First-principles data

the 180° domain wall on (11-20) in wurtzite ZnO, the armchair inversion boundary, at +2% biaxial strain across the polar axis; r²SCAN+rVV10; mean bond length of Zn (inside a domain) 1.981 Å; mean bond length of Zn (at the wall) 1.982 Å; mean bond length of Zn (at the moving wall's transition state) 1.996 Å